DFT results

## CaHgZn2S4 (I-42m, #121)
an optimally tuned hybrid with spin-orbit coupling results
calculated VBM–CBM gap: 3.17 eV

## CaLaFeMoO6 (Pc, #7)
r2SCAN+U results
magnetization M: 0.30 μB/atom